| Crystal | Space group | System | Theory | Surface energy per unit area [J/m²] |
|---|---|---|---|---|
| rubidium metaphosphate (RbPO3) | Cmcm, orthorhombic | (110) slab | DFT-r2SCAN | 0.03 |